{"compound": "monoclinic Ca5MgTe5S", "space_group": "Cm", "system": "(100)-plane biaxial strain: +1.5%", "method": "r2SCAN+rVV10", "orientationally averaged effective hole mass (harmonic average) [m₀]": 0.408}
{"compound": "hexagonal Y3Ni2MnAl3", "space_group": "P-62m", "method": "r2SCAN meta-GGA", "mean atomic volume [A^3/atom]": 18.8}
{"compound": "tetragonal AlCrRh4Ga2", "space_group": "P4/mmm", "method": "GGA-PBEsol", "magnetic moment per atom [μB/atom]": 0.00}
{"compound": "orthorhombic Mg2Zn3S5", "space_group": "Imm2", "method": "GGA-PBEsol", "mean atomic volume [A^3/atom]": 20.5}